First-principles data

Formula; Symmetry; Method; Remark; Enthalpy of formation [eV/atom]
CuAgBrI; R3m; PBE+D3(BJ); -; -0.31
WMo3N4; P-3m1; SCAN; doubtful: it includes the strain energy of another functional's geometry; -0.40